When an O atom (bonded to 2 In and 1 Ga at 1.80 to 2.17 Å) in a-InGaZnO4 cooled at a rate of 270 × 10¹² K/s (defect-free quenched configuration #2) is calculated with r2SCAN (remark: such values missed their lab check; a learned potential made the glass), the quadrupole coupling C_Q of ¹⁷O is 4.65 MHz and the field-gradient asymmetry η is 0.75.